Computed values

Task: estimate the DFT (r2SCAN) result for the (01-11) surface of Ba6PtRu2O12Cl2 (space group P-3m1) (ending in O over Ba and BaO2Cl).
Answer: surface relaxation Δz of the outer O atoms (relative to the slab center, outward positive) 0.08 Å